Formula; Space group; Functional; Result
FeCr₂O₄; I4₁/amd; r2SCAN+U; "m_n* parallel to the (001) plane 0.83 m_e; electron effective mass along [001] 1.4 m_e"
InMoO₄; Cmmm; r2SCAN+U; "electron effective mass along a 0.85 m_e; electron effective mass along [001] 2.3 m_e; electron effective mass along the b axis 7.4 m_e"
BeInVF₆; P1; r2SCAN+U+rVV10; "electron mass 6° off the [011] direction 13 m_e; m_n* at 19° to the bc-plane normal 35 m_e"
Sr₄Ta₂O₉; Pbcn; r²SCAN; "electron effective mass along [001] 0.66 m_e; electron effective mass along a 0.70 m_e; electron effective mass along the b axis 0.84 m_e"
C4H10TeS2Br4; P1; r2SCAN+rVV10; "conduction-band effective mass at 6° from the a axis 1.4 m_e; electron effective mass along a direction 15° from the reciprocal axis c* 7.4 m_e; effective electron mass along a direction 17° from [010] 22 m_e"
RbTaOBr₄; C2; r2SCAN+rVV10; "conduction-band effective mass at 5° from the c axis 0.83 m_e; electron effective mass along the b axis 4.1 m_e; m_n* at 5° to the bc-plane normal 22 m_e"
BaCeCl5; C2/c; r2SCAN+U; conduction-band effective mass at 5° from the c axis 44 m_e
EuFeP₂O₇; P1̄; r2SCAN+U; "conduction-band effective mass at 12° from the a axis 7.8 m_e; electron effective mass along a direction 18° from the reciprocal axis c* 30 m_e"